| Formula | Method | Remark | Thermochemical threshold at 0 K [eV] |
|---|---|---|---|
| gas-phase dissociative ionization e⁻ + S(NEtMe)2 → S(NEtMe)⁺ + NEtMe + 2 e⁻ | CCSD(T)//ωB97X-D3(BJ) | not checked against measurements | 9.56 |
| the gas-phase dissociative electron attachment e⁻ + Hf(SiCl3)(NMe2)3 → Hf(SiCl3)(NMe2)2 + NMe2⁻ | PBE0-D3(BJ)//ωB97X-D3(BJ) | not checked against measurements | 3.94 |
| gas-phase dissociative ionization e⁻ + FeCp(SiH3)(CO) → Fe(SiH3)(CO)⁺ (rearranged) + Cp + 2 e⁻ | ωB97M-V//ωB97X-D3(BJ) | not checked against measurements; a ground state's spin is unsure; spin-contaminated | 10.70 |
| gas-phase dissociative electron attachment e⁻ + Se(NH2)(NHtBu) → Se(NHtBu)⁻ + NH2 | PBE0-D3(BJ)//ωB97X-D3(BJ) | not checked against measurements | 0.88 |
| the gas-phase dissociative electron attachment e⁻ + V(NtBu)I3 → V(NtBu)I2⁻ + I | B2GP-PLYP-D3(BJ)//ωB97X-D3(BJ) | not checked against measurements; the double hybrid and the other functionals disagree; spin-contaminated | 1.27 |
| the gas-phase dissociative electron attachment e⁻ + ZrF4(AsH3) → ZrF3(AsH3)⁻ (as loosely held pieces) + F | CCSD(T)//ωB97X-D3(BJ) | not checked against measurements | 5.79 |
| gas-phase dissociative electron attachment e⁻ + YCp2(SH) → YCp(SH) + Cp⁻ | r2SCAN-D4//ωB97X-D3(BJ) | not checked against measurements | 2.79 |
| gas-phase dissociative ionization e⁻ + Y(vinyl)3 → Y(vinyl)2⁺ + C2H3 + 2 e⁻ | PBE0-D3(BJ)//ωB97X-D3(BJ) | not checked against measurements | 8.66 |
| the gas-phase dissociative ionization e⁻ + InMe2(SiCl3) → InMe2⁺ + SiCl3 + 2 e⁻ | CCSD(T)//ωB97X-D3(BJ) | not checked against measurements | 8.70 |
| the gas-phase dissociative electron attachment e⁻ + GeCl3(NMe2) → GeCl2(NMe2)⁻ + Cl | CCSD(T)//ωB97X-D3(BJ) | not checked against measurements | 0.77 |
| gas-phase ion-pair formation e⁻ + GeH(NMe2)2 → GeH(NMe2)⁻ + NMe2⁺ (rearranged) + e⁻ | CCSD(T)//ωB97X-D3(BJ) | not checked against measurements | 6.78 |
| gas-phase ion-pair formation e⁻ + MoCl4(OMe) → MoCl4⁻ + OCH3⁺ (rearranged) + e⁻ | CCSD(T)//ωB97X-D3(BJ) | not checked against measurements; some of this molecule's thresholds have a large triples correction | 6.72 |